Simulation summary

Formula; Space group; Functional; Energy gain of the most stable altermagnetic configuration over the lowest non-altermagnetic one [meV per magnetic atom]
InVI3; Pnma, no. 62; r²SCAN+U+rVV10; -0.7